Calculated properties

When CrHfF6 (space group I4/mmm) is calculated with HSE, the maximum site-projected spin moment is 3.121 Bohr magnetons.